Crystal; Space group; Method; Cell volume per atom [Å^3/atom]
CsSe2Th; #194; r²SCAN+rVV10; 33
AlBe4Ir; #216; r²SCAN+rVV10; 9
Al2GeS; #122; r2SCAN; 22
Al17O21N3; P1; r2SCAN; 9